Calculated properties

rev-vdW-DF2 run on Cl-covered RuAl(110) surface with Al/Ru termination (atomic Cl adlayer), 1.01 nm² cell (remark: at best metastable in rev-vdW-DF2; a forced packing, past saturation; lies above a mixture of thinner and denser layers in rev-vdW-DF2) finished: Φ(θ = 12.8 nm⁻²) = 6.04 eV, Bader net charge per adsorbed species (mean) at 12.8/nm² = -0.53 e
RPBE//r²SCAN+rVV10 run on initially bare Ru(0001), after adsorbing 1.3 Br per nm², 0.76 nm² cell (remark: r2SCAN+rVV10 missed its lab check on level shifts) finished: E_vac − E_F = 4.64 eV, work function change upon surface modification = -0.16 eV
PBEsol on rescaled r²SCAN geometries run on molybdenum (Mo) (Im-3m, No. 229), suspended 2.11 nm diameter [111]-oriented nanowire, 61 atoms per repeat (remark: this method missed its lab check on elements' work functions) finished: electron work function = 4.53 eV
r²SCAN+rVV10 run on clean Cu(111) surface, inhibitor layer of 3-hexyne (bound by hexyne → C6H9* + ½ H2), 1.48 nm² cell, 0.7 molecules per nm² finished: work function φ = 4.24 eV